DFT results

ordered Bi₂S₀.₅Se₀.₅Te₂ (R3m), +1% uniaxial strain along [11-20]
functional: rev-vdW-DF2
remark: doubtful: the gap is so narrow that the bands may be crossed or inverted
calculated minimum direct band gap: 0.141 eV

Cs2PtTeO6 (P-3m1)
functional: HSE
calculated minimum direct band gap: 4.882 eV

ordered Ag₂Sn₀.₅Si₀.₅S₃ (Cm), +3% shear strain between [100] and [010]
functional: HISS
calculated minimum direct band gap: 1.654 eV
elastic strain energy: 1.127 meV per atom
τ_shear: 0.527 GPa

RbMgP (P4/nmm)
functional: HSE
calculated minimum direct band gap: 2.353 eV
modulus of rigidity (Hill average): 19.64 GPa
modulus of elasticity (Hill average): 47.50 GPa
C11: 74.76 GPa
C12: 9.65 GPa
C13: 15.18 GPa